amorphous form of In2O3, In atom (bonded to 6 O; 3.96 Å from the defect) at an O vacancy (charge +2; the missing O was bonded to 3 In; nearest metals In at 2.5 Å, In at 2.7 Å, In at 2.8 Å, In at 2.9 Å and In at 3.6 Å) by r²SCAN (remark: not checked against measurements; a learned potential made the glass; without the cell's charged background, about 0.2 eV higher per unit of positive charge; with the core hole its sign may differ) => In 1s BE shift (initial state only) vs. mean In BE of the defect-free film 0.07 eV, defect-induced initial-state shift in the In 1s binding energy of the same atom 0.08 eV
amorphous InGaZnO4 of low density (5.24 g/cm³), In atom (bonded to 5 O and 1 H; to 6 O without the defect; 2.19 Å from the defect) at an O vacancy holding one H (charge +1; as H on metal; the missing O was bonded to 2 In and 2 Zn; nearest metals In at 2.0 Å, Zn at 2.2 Å, In at 2.2 Å, Zn at 2.3 Å and Ga at 3.4 Å) by r²SCAN (remark: not checked against measurements; a learned potential made the glass; without the cell's charged background, about 0.2 eV higher per unit of positive charge; with the core hole its sign may differ) => In 1s BE shift (initial state only) vs. mean In BE of the defect-free film -0.24 eV, defect-induced initial-state shift in the In 1s binding energy of the same atom 0.34 eV
amorphous In-Ga-Zn-O (In:Ga:Zn = 4:2:3), In atom (bonded to 5 O; 3.82 Å from the defect) at an O vacancy holding one H (charge -1; as H on metal; the missing O was bonded to 2 In and 2 Zn; nearest metals Zn at 1.8 Å, Zn at 1.9 Å, In at 2.1 Å, In at 2.5 Å and Zn at 3.6 Å) by r²SCAN (remark: not checked against measurements; a learned potential made the glass; it may ionize in a larger cell; metals trap two of the electrons, and in HSE06 such forms are almost never as stable as charge +1; without the cell's charged background, about 0.2 eV higher per unit of positive charge; with the core hole its sign may differ) => In 1s BE shift (initial state only) vs. mean In BE of the defect-free film 0.05 eV, defect-induced initial-state shift in the In 1s binding energy of the same atom 0.15 eV
amorphous In-Ga-Zn oxide (In:Ga:Zn = 1:1:2), In atom (bonded to 4 O; 3.42 Å from the defect) at interstitial H (charge +1; as a hydroxyl; nearest metals Ga at 2.4 Å, Zn at 2.5 Å, Zn at 2.6 Å, Zn at 2.8 Å and Ga at 2.9 Å) by r²SCAN (remark: not checked against measurements; a learned potential made the glass; without the cell's charged background, about 0.2 eV higher per unit of positive charge; with the core hole its sign may differ) => In 1s BE shift (initial state only) vs. mean In BE of the defect-free film 0.51 eV, defect-induced initial-state shift in the In 1s binding energy of the same atom 0.04 eV
amorphous In-Ga-Zn-O (In:Ga:Zn = 1:1:4), In atom (bonded to 5 O; to 6 O without the defect; 3.77 Å from the defect) at interstitial H (charge -1; as H on metal; nearest metals Zn at 1.6 Å, Zn at 1.7 Å, Zn at 2.9 Å, Ga at 3.2 Å and In at 3.5 Å) by r²SCAN (remark: not checked against measurements; a learned potential made the glass; usually not the lowest form at this charge; includes a lasting rearrangement of the glass; without the cell's charged background, about 0.2 eV higher per unit of positive charge; with the core hole its sign may differ) => In 1s BE shift (initial state only) vs. mean In BE of the defect-free film 0.06 eV, defect-induced initial-state shift in the In 1s binding energy of the same atom 0.03 eV
amorphous In-Ga-Zn-O (In:Ga:Zn = 2:2:1), In atom (bonded to 5 O and 1 H; to 5 O without the defect; 2.22 Å from the defect) at interstitial H (charge -1; as H on metal; nearest metals In at 1.9 Å, In at 2.0 Å, In at 2.2 Å, Zn at 2.9 Å and Ga at 3.2 Å) by r²SCAN (remark: not checked against measurements; a learned potential made the glass; usually not the lowest form at this charge; without the cell's charged background, about 0.2 eV higher per unit of positive charge; with the core hole its sign may differ) => In 1s BE shift (initial state only) vs. mean In BE of the defect-free film 0.07 eV, defect-induced initial-state shift in the In 1s binding energy of the same atom -0.14 eV
amorphous In-Ga oxide (In:Ga = 2:1), In atom (bonded to 6 O; 3.76 Å from the defect) at an O vacancy holding one H (charge -1; as H on metal; the missing O was bonded to 3 In and 1 Ga; nearest metals In at 1.7 Å, Ga at 2.2 Å, In at 2.2 Å, Ga at 2.5 Å and Ga at 3.5 Å) by r²SCAN (remark: not checked against measurements; a learned potential made the glass; metals trap two of the electrons, and in HSE06 such forms are almost never as stable as charge +1; without the cell's charged background, about 0.2 eV higher per unit of positive charge; with the core hole its sign may differ) => In 1s BE shift (initial state only) vs. mean In BE of the defect-free film -0.37 eV, defect-induced initial-state shift in the In 1s binding energy of the same atom -0.31 eV
amorphous In-Ga-Zn-O (In:Ga:Zn = 2:1:2), In atom (bonded to 5 O; 2.77 Å from the defect) at interstitial H (charge +1; as a hydroxyl; nearest metals Zn at 2.5 Å, Zn at 2.6 Å, In at 2.8 Å, Zn at 2.9 Å and Zn at 3.0 Å) by r²SCAN (remark: not checked against measurements; a learned potential made the glass; without the cell's charged background, about 0.2 eV higher per unit of positive charge; with the core hole its sign may differ) => In 1s BE shift (initial state only) vs. mean In BE of the defect-free film 0.48 eV, defect-induced initial-state shift in the In 1s binding energy of the same atom 0.46 eV